DFT results

gas-phase dissociation MoCl2(NCMe)⁻ → MoCl(NCMe)⁻ (rearranged) + Cl, NCMe: acetonitrile | ωB97M-V//ωB97X-D3(BJ) (remark: not checked against measurements; a ground state's spin is unsure; the ion may have a lower form) | dissociation energy at 0 K 4.49 eV
gas-phase dissociation TiF2(NMe2)2⁺ → TiF2(NMe2) + NMe2⁺ (rearranged) | ωB97M-V//ωB97X-D3(BJ) (remark: not checked against measurements) | dissociation energy at 0 K 1.07 eV
gas-phase dissociation CoCp(CO)(py)⁺ → Co(CO)(py)⁺ + Cp, py: pyridine | ωB97M-V//ωB97X-D3(BJ) (remark: not checked against measurements; the double hybrid and the other functionals disagree) | dissociation energy at 0 K 2.77 eV
gas-phase dissociation La(NMe2)3⁻ → La(NMe2)2⁻ + NMe2 | ωB97M-V//ωB97X-D3(BJ) (remark: not checked against measurements) | dissociation energy at 0 K 3.12 eV
gas-phase dissociation Co(CO)(NO)(PMe3)⁺ → Co(NO)(PMe3) + CO⁺ | ωB97M-V//ωB97X-D3(BJ) (remark: not checked against measurements; spin-contaminated) | dissociation energy at 0 K 9.23 eV
gas-phase dissociation MoO2(NH2)(iPr-amd)⁺ → MoO2(NH2)⁺ + iPr-amd, iPr-amd: N,N'-diisopropylacetamidinato | ωB97M-V//ωB97X-D3(BJ) (remark: not checked against measurements) | dissociation energy at 0 K 4.68 eV
gas-phase dissociation WCl5(OSiMe3)⁺ → WCl4(OSiMe3) + Cl⁺ | ωB97M-V//ωB97X-D3(BJ) (remark: not checked against measurements; the ion is at best metastable) | dissociation energy at 0 K 5.53 eV
gas-phase dissociation SbH(NEtMe)2⁻ → SbH(NEtMe) + NEtMe⁻ | ωB97M-V//ωB97X-D3(BJ) (remark: not checked against measurements; the ion is at best metastable) | dissociation energy at 0 K 1.55 eV
gas-phase dissociation TiCl3(dmp)⁻ → TiCl2(dmp)⁻ + Cl, dmp: 3-dimethylaminopropyl | ωB97M-V//ωB97X-D3(BJ) (remark: not checked against measurements) | dissociation energy at 0 K 4.79 eV
the gas-phase dissociation Pt(MeCp)Me2(NH2)⁺ → PtMe2(NH2)⁺ + MeCp | ωB97M-V//ωB97X-D3(BJ) (remark: not checked against measurements) | dissociation energy at 0 K 3.08 eV
the gas-phase dissociation Hf(CF3)(NMe2)3⁻ → Hf(CF3)(NMe2)2⁻ + NMe2 | ωB97M-V//ωB97X-D3(BJ) (remark: not checked against measurements; the ion is at best metastable; a dipole-bound anion wouldn't show in this basis) | dissociation energy at 0 K 3.68 eV
gas-phase dissociation Mg(OH)(acac)⁻ → Mg(acac)⁻ + OH, acac: acetylacetonato | ωB97M-V//ωB97X-D3(BJ) (remark: not checked against measurements) | dissociation energy at 0 K 4.56 eV
gas-phase dissociation SbCl2(OiPr)⁻ → SbCl(OiPr) + Cl⁻ | ωB97M-V//ωB97X-D3(BJ) (remark: not checked against measurements) | dissociation energy at 0 K 1.46 eV
gas-phase dissociation YCl3(thf)⁺ → YCl3 + THF⁺, thf: tetrahydrofuran | ωB97M-V//ωB97X-D3(BJ) (remark: not checked against measurements) | dissociation energy at 0 K 1.13 eV
YCl(NiPr₂) + Cl⁺ dissociation channel of isolated YCl₂(NiPr₂)⁺ | ωB97M-V//ωB97X-D3(BJ) (remark: not checked against measurements) | dissociation energy at 0 K 11.02 eV
gas-phase dissociation Ti(GeH3)(NMe2)3⁻ → Ti(NMe2)3 + GeH3⁻ | ωB97M-V//ωB97X-D3(BJ) (remark: not checked against measurements) | dissociation energy at 0 K 1.75 eV
gas-phase dissociation MnCp(CO)(CNMe)⁺ → MnCp(CNMe)⁺ + CO, CNMe: methyl isocyanide | ωB97M-V//ωB97X-D3(BJ) (remark: not checked against measurements; a ground state's spin is unsure) | dissociation energy at 0 K 0.27 eV
the gas-phase dissociation V(SMe)4⁺ → V(SMe)3⁺ (rearranged) + SMe | ωB97M-V//ωB97X-D3(BJ) (remark: not checked against measurements; the double hybrid and the other functionals disagree) | dissociation energy at 0 K 2.20 eV
unimolecular decomposition SbCl₂(NiPr₂)⁻ → NiPr₂ + SbCl₂⁻ in vacuum | ωB97M-V//ωB97X-D3(BJ) (remark: not checked against measurements; a ground state's spin is unsure) | dissociation energy at 0 K 1.91 eV
gas-phase dissociation WCl5(py)⁺ → WCl5⁺ + pyridine, py: pyridine | ωB97M-V//ωB97X-D3(BJ) (remark: not checked against measurements; far from the other functionals) | dissociation energy at 0 K 2.07 eV
gas-phase dissociation Fe(CO)3(thf)⁺ → Fe(CO)2(thf)⁺ + CO, thf: tetrahydrofuran | ωB97M-V//ωB97X-D3(BJ) (remark: not checked against measurements; far from the other functionals; a ground state's spin is unsure) | dissociation energy at 0 K 0.92 eV
the gas-phase dissociation BPhCl2⁺ → BCl2⁺ + Ph | ωB97M-V//ωB97X-D3(BJ) (remark: not checked against measurements) | dissociation energy at 0 K 3.17 eV
gas-phase dissociation Ti(NHtBu)(OMe)3⁺ → Ti(OMe)3⁺ + NHtBu | ωB97M-V//ωB97X-D3(BJ) (remark: not checked against measurements) | dissociation energy at 0 K 2.55 eV
the gas-phase dissociation Mo(CO)5(thf)⁺ → Mo(CO)5 + THF⁺, thf: tetrahydrofuran | ωB97M-V//ωB97X-D3(BJ) (remark: not checked against measurements; far from the other functionals) | dissociation energy at 0 K 3.43 eV